Simulation summary

Crystal	Case	Method	Remark	In 1s BE shift (initial state only) vs. mean In BE of the defect-free film [eV]	Defect-induced initial-state shift in the In 1s binding energy of the same atom [eV]
a-InGaZnO<sub>4</sub> (cooling rate 3 K/ps)	In atom (bonded to 6 O; 3.19 Å from the defect) at interstitial H (charge -1; as a hydroxyl; nearest metals Ga at 2.4 Å, In at 2.5 Å, In at 2.8 Å, In at 3.2 Å and Zn at 3.3 Å)	DFT-r2SCAN	not checked against measurements; a learned potential made the glass; it may ionize in a larger cell; metals trap two of the electrons, and in HSE06 such forms are almost never as stable as charge +1; includes a lasting rearrangement of the glass; without the cell's charged background, about 0.2 eV higher per unit of positive charge; with the core hole its sign may differ	0.33	0.21